DFT results

* magnesium platinum silicide (Mg₂Pt₂Si₃) (space group C2/m): DFT (r2SCAN) ⟨dNN⟩ (Pt site, 10-fold coordination) 2.677 Å